DFT results

Ba₂SrHfTi₂O₉ (Cmmm) ((001) in-plane biaxial strain of +2%) was studied in DFT-r2SCAN, where its calculated bandgap equals 2.47 eV.